Computed values

When the point defect Cu_{Si} (next to 8 Mo and 2 Si) in Mo5Si3 (pentamolybdenum trisilicide) (C2/c) (substituted fraction x = 1/12) is calculated with vdW-DF3-opt2, the electronic density of states near the Fermi level (within about 0.4 eV) is 0.631 states/eV per atom.
We ran GGA-PBEsol on a Fe4MnNi(010) slab (Amm2) (d_slab = 5.7 Å) and found that its mean nearest-neighbor separation is 2.333 angstrom, its vertical distance between the film's topmost and bottommost nuclei is 4.707 angstrom and its separation of the closest pair of atoms is 2.219 angstrom.
When Hf6N5 (C2/m) is calculated with optB86b-vdW, the electronic density of states near the Fermi level (within about 0.4 eV) is 0.352 states/eV per atom.
When an Al2Co3Ga2(0001) slab (R-3m) (d_slab = 12.8 Å) is calculated with GGA-PBEsol, the surface formation energy is 1.58 J/m2.
We ran GGA-PBEsol on Cl substituting for N in Ba2PdCuN (P4/mmm) (1 in 6) and found that its electronic density of states near the Fermi level (within about 0.4 eV) is 0.306 states/eV per atom.
When the point defect Se_{P} (next to 4 Ga) in Al2As3Ga4P3 (P-4m2) (16.7% Se-doped) is calculated with r²SCAN, the computed max. energy gap near E_F is 1.514 eV and the computed highest occupied to lowest unoccupied eigenvalue gap is 0.000 eV.
When the point defect V_{Cd}^× (site 5 of 5) in Cd5Mg2STe6 (Cm) (vs. pure elements, 28 atoms/cell) is calculated with r2SCAN+D4 (remark: doubtful: it includes the strain energy of another functional's geometry), the formation energy E_f is 3.35 eV.
We ran PET-OMat-S (machine-learned potential) on a neutral Pd vacancy (site 2 of 4) in Ta2CrPd9 (P4/mmm) (24-atom cell, from the pure elements) and found that its formation energy E_f is 2.37 eV.
When the point defect Li_{Ta}^× in Ba4LiO12Ta3 (Im-3m) (vs. pure elements, 40 atoms/cell) is calculated with PET-OMat-S (machine-learned potential), the formation energy E_f is 10.85 eV.
We ran r²SCAN on the point defect Mn_{Ni} (4-fold site) in CaGa2La2Ni4 (C2/m) (substituted fraction x = 1/12) and found that its lattice constant a is 10.33 angstrom, its unit cell dimension b is 4.206 angstrom, its unit-cell parameter c is 8.221 angstrom, its average bond length at the dopant site (4 nearest neighbors) is 2.599 angstrom and its relative variation of the volume per atom is 1.512 %.
We ran HSE on the point defect V_{Cu}^× in BCuIr (Fdd2) (vs. pure elements, 24 atoms/cell) (remark: doubtful: it includes the strain energy of another functional's geometry) and found that its formation energy E_f is 0.88 eV.
When an AgAu3(100) slab (I4/mmm) (d_slab = 4.1 Å) is calculated with HISS, the electronic density of states near the Fermi level (within about 0.2 eV) is 0.212 states/eV per atom.